[DD-r2SCAN] 4H-SiC, substitutional Be impurity at the C site (Be_C), most stable configuration of each charge state (remark: the same atoms are lower as another defect; not checked against measurements): transition level above valence band (-1/-2) = 2.49 eV, pressure coefficient of the transition level's height above the valence band (-1/-2) = 7 meV/GPa, pressure coefficient of the transition level's depth below the conduction band (-1/-2) = -4 meV/GPa; vs expt.: SiC (phase not stated): defect level above the valence band = 0.42 eV (for Be, Hall mobility, acceptor, one of two levels of double acceptor, simplified analysis, Hall measurements)
[r2SCAN] amorphous indium gallium zinc oxide with an atomic ratio of In:Ga:Zn = 10:1:1, In atom (bonded to 5 O; 3.93 Å from the defect) at an O vacancy (charge +2; the missing O was bonded to 3 In and 1 Zn; nearest metals Zn at 2.3 Å, In at 2.3 Å, In at 2.4 Å, In at 2.7 Å and Zn at 3.1 Å) (remark: such values missed their lab check, which had only other elements; a learned potential made the glass): quadrupole coupling C_Q of ¹¹⁵In = -361 MHz, field-gradient asymmetry η = 0.37
[HSE06 on r2SCAN geometries] amorphous In-Zn oxide (In:Zn = 1:1), O vacancy (charge +1; the missing O was bonded to 1 In and 3 Zn; nearest metals In at 1.8 Å, Zn at 1.9 Å, Zn at 2.2 Å, Zn at 2.6 Å and Zn at 3.3 Å) (remark: not checked against measurements; a learned potential made the glass; it may ionize in a larger cell; this form is never the stable one in HSE06): standard deviation of the whole ESR pattern from In, Ga and H hyperfine splittings = 405.9 mT, standard deviation of the whole ESR pattern from In, Ga and H hyperfine splittings (without the nucleus that adds most) = 16.3 mT, participation ratio of the spin (as a share of a cell of about 160 atoms) = 0.043
[harmonic transition-state theory on optB88-vdW//rev-vdW-DF2] SiClF₂_ads → SiF₂_ads + Cl_ads on silicon-terminated Mo₃Si(110) (remark: the same calculation in rev-vdW-DF2 missed its lab check on barriers): log10 of the forward rate constant in s⁻¹ (200 °C) = 8.4, log10 of the forward rate constant in s⁻¹ (300 °C) = 9.2, log10 of the forward rate constant in s⁻¹ (400 °C) = 9.8, log10 of the backward rate constant in s⁻¹ (300 °C, per site at unit coverages) = 12.0
[scalar-relativistic r2SCAN] isolated neutral Fe–Rb atom pair, lowest-energy state found, ratio of the interatomic potential to the unscreened nuclear repulsion (remark: not checked against measurements): screening function (2 Å apart) = 0.000207, screening function (2.2 Å apart) = 6.18e-05, screening function (2.4 Å apart) = -3.52e-05, screening function (2.6 Å apart) = -0.000102
[LDA] w-ZnO:Cd with Cd at 25% of cation sites, zero external stress, random alloy modelled by one Zn₃₆Cd₁₂O₄₈ SQS, no domain walls (remark: the same calculation in r2SCAN+rVV10 missed its lab check; the gap is narrow, which makes responses unsure): piezoelectric constant d33 = 17.1 pm/V, piezoelectric constant d31 = -8.3 pm/V, piezoelectric constant d15 = -18.0 pm/V, piezoelectric constant d33,f of a clamped film (along c) = 7.19 pm/V
[ωB97M-V//ωB97X-D3(BJ)] gas-phase dissociation AlF3(C2H4)⁻ (rearranged) → AlF3⁻ + C2H4 (remark: not checked against measurements): dissociation energy at 0 K = 1.23 eV
[HSE06 on r2SCAN geometries] amorphous indium gallium zinc oxide with an atomic ratio of In:Ga:Zn = 1:3:6, Ga atom (bonded to 4 O at 1.83 to 1.99 Å), no defects, quench #3 (remark: such values missed their lab check; a learned potential made the glass): quadrupole coupling C_Q of ⁷¹Ga = 24.9 MHz